DFT results

* hydroxylated hexagonal La2O3(0001) surface at a coverage of 10.0 OH nm⁻², Hf atom (in C6H17HfN2O; bonded to 2 N and O, and to 3 O of the surface) of the adsorbed product of the step O-Hf(NEtMe)3* + H2O → O-Hf(NEtMe)2(OH)* + HNEtMe (earlier: Hf(NEtMe)4 binds at O-H and loses NEtMe as HNEtMe), coverage = 0.83/nm2: r2SCAN ΔSCF on r2SCAN+rVV10 geometries (remark: not checked against measurements; one of several forms of this termination; the surface is metastable, as it has a lower form; the product may have lower forms; less sure for a transition metal in a compound) initial-state part of the Hf 4f7/2 shift (relative to Hf bonded to 4 N in gaseous Hf(NEtMe)4) -0.42 eV